DFT results

[r²SCAN] YAlN2 (P3m1): electron effective mass m* = 0.26 m_0
[LAK] MgO (P4_2/mnm), ε_[001] = +1%, uniaxial: electron effective mass m* = 0.38 m_0
[PBEsol] GaAl7P8 (Pm), ε_[010] = +1%, uniaxial: electron effective mass m* = 0.31 m_0
[optB88-vdW] HfZrCl8 (P-1), -3.6% biaxial strain in the (100) plane: electron effective mass m* = 4.24 m_0
[PBEsol] Te2Ta2S9 (Fdd2): electron effective mass m* = 1.16 m_0
[PBE] MgPb4S3Se2 (Cm), +1.5% shear strain between [001] and [010]: electron effective mass m* = 0.22 m_0
[LDA+U] FeCl3, two-dimensional structure (remark: doubtful): electron effective mass m* = 3.13 m_0
[r²SCAN] ZrSiO4 (P4/nbm), [100], [001] shear strain component = +1.5% (remark: doubtful): electron effective mass m* = 2.06 m_0
[AM05] Zn2HfSnO6 (R3): electron effective mass m* = 0.28 m_0
[PBE] Li2SrSnS4 (I-42m), ε_[100] = +2.4%, uniaxial: electron effective mass m* = 0.48 m_0
[LDA] Sn2Zn2SSe3 (Pm), at p = 2 GPa: electron effective mass m* = 0.24 m_0
[PBE] rutile ZnF2 (P4_2/mnm), ε_[001] = +3%, uniaxial: electron effective mass m* = 0.43 m_0